Calculated properties

optB86b-vdW predicts that WMo4C5 in P-6m2 has a volume per atom of 10.4 Å^3/atom.
r2SCAN predicts that GaGeSb in R-3m, #166 has a density of states N(E) averaged over approximately E_F ± 0.2 eV of 0.063 states/eV per atom.
HSE06 gives HgBiSb in P3m1, #156 a calculated electronic band gap of 0.00 eV.
PBEsol predicts that InHgBi2As2 in Pm has a volume per atom of 26.3 Å^3/atom.
HSE06 gives OsRuFe2P8 in C2/m (+2% uniaxial strain along [001], other dimensions held) a lowest zone-centre optic mode frequency (negative when imaginary) of 122.7 cm⁻¹.
PET-OMat-S+D3(BJ) (machine-learned potential) gives CaAl2C2 in P-3m1, #164 a volume per atom of 12.7 Å^3/atom.
r2SCAN+D3(BJ) gives Ba2Zn2O2SeTe in P3m1, #156 an ε(0) of 11.3.
MACE-MPA-0 (machine-learned potential) gives MnRuAs4 in P2/m, #10 a ΔE_f of -0.29 eV per atom.